La$_2$NiO$_3$F$_2$ (110) surface in Cccm, #66, top layer half a layer of Ni, then F, from the bulk band edges / r2SCAN+U / valence band maximum below the vacuum level 4.63 eV
SrZr(BO3)2 in R-3, (0001) surface, ending in half a plane of Sr over BO3, from the bulk band edges / HSE06 / valence band maximum below the vacuum level 5.86 eV
CuInSiTe$_4$ (001) surface in I$\bar{4}$, #82, top layer Si, then 2 Te, from the bulk band edges / r2SCAN+rVV10 / valence band maximum below the vacuum level 5.38 eV
NdP3O9 in C2221, (110) surface, ending in NdO over 2 O, from the bulk band edges / r²SCAN (remark: 4f levels left out) / valence band maximum below the vacuum level 6.94 eV
Sr$_2$Cu(PO$_4$)$_2$ (001) surface in C2/m, #12, top layer O, then O and Sr, from the bulk band edges / r²SCAN / valence band maximum below the vacuum level 6.22 eV
MgSiAsP (010) surface in Cc, #9, top layer As, then Mg, from the bulk band edges / r²SCAN / valence band maximum below the vacuum level 5.43 eV
KVO2(SO4)·3H2O in P21, (100) surface, ending in O over H, 2 O and S, from the bulk band edges / HSE06 / valence band maximum below the vacuum level 8.82 eV
AgOF (010) surface in P$\bar{1}$, #2, top layer F, then Ag, from the bulk band edges / HSE06 / valence band maximum below the vacuum level 6.52 eV
ZnBeTe$_2$ (101) surface in I$\bar{4}$2d, #122, top layer half a layer of Te, then Zn, from the bulk band edges / r2SCAN+rVV10 / valence band maximum below the vacuum level 5.89 eV
BeAl$_2$SiN$_4$ (110) surface in I$\bar{4}$2m, #121, top layer Al$_2$N$_2$, then BeSiN$_2$, from the bulk band edges / r²SCAN / valence band maximum below the vacuum level 6.02 eV
SrBi$_2$O$_4$ (0001) surface in R$\bar{3}$m, #166, top layer BiO, then O, from the bulk band edges / HSE06 / valence band maximum below the vacuum level 4.95 eV
Ho(OH)3 in P63/m, (11-20) surface, ending in 2 H over O and O, from the bulk band edges / r²SCAN (remark: 4f levels left out) / valence band maximum below the vacuum level 5.75 eV
C$_4$H$_8$K$_2$N$_4$NiO$_{10}$ (11$\bar{1}$) surface in P2$_1$/c, #14, top layer K (out of KHO), then O (out of CHON), half a layer of C$_2$O$_2$, H$_2$O$_2$, ON, KHO, C, CHN (out of CHON), HO (out of KHO) and HO, from the bulk band edges / HSE06 / valence band maximum below the vacuum level 5.51 eV
ZnCr$_2$SnO$_6$ (01$\bar{1}$5) surface in R3, #146, top layer O, then O and CrSn, from the bulk band edges / HSE06 / valence band maximum below the vacuum level 7.30 eV
La$_6$BO$_6$N$_3$ (010) surface in Cmcm, #63, top layer 2 O, then LaN, from the bulk band edges / HSE06 / valence band maximum below the vacuum level 4.78 eV
LaInWO$_6$ (10$\bar{1}$2) surface in P$\bar{3}$1c, #163, top layer O, then 2 O, from the bulk band edges / r²SCAN / valence band maximum below the vacuum level 7.18 eV
LaY7O12 in C2/c, (110) surface, ending in YO2 over Y2O2, YO2 and O, from the bulk band edges / HSE06 / valence band maximum below the vacuum level 5.75 eV
Al$_2$(SeO$_3$)$_3$ (10$\bar{1}$1) surface in P6$_3$/m, #176, top layer half a layer of O, then Se, from the bulk band edges / r²SCAN / valence band maximum below the vacuum level 7.46 eV
LuTaO$_4$ (112) surface in I4$_1$/a, #88, top layer O, then 2 O, from the bulk band edges / HSE06 / valence band maximum below the vacuum level 8.71 eV
BaCu$_2$GeS$_4$ (10$\bar{1}$2) surface in P3$_1$21, #152, top layer CuS$_2$, then Ge, from the bulk band edges / r²SCAN / valence band maximum below the vacuum level 4.87 eV
La$_3$CuO$_2$S$_3$ (013) surface in Pnma, #62, top layer O, then CuO, from the bulk band edges / r²SCAN / valence band maximum below the vacuum level 3.73 eV
SrAgVO$_4$ (010) surface in P2$_1$/m, #11, top layer O, then SrAgVO$_2$, from the bulk band edges / r²SCAN / valence band maximum below the vacuum level 6.51 eV
AgCoF$_5$ (001) surface in C2/c, #15, top layer half a layer of F, then F and F, from the bulk band edges / r2SCAN+U / valence band maximum below the vacuum level 8.64 eV
Cs$_3$AlP$_2$ (100) surface in P2$_1$/c, #14, top layer Cs, then Cs and Cs, from the bulk band edges / HSE06 / valence band maximum below the vacuum level 2.10 eV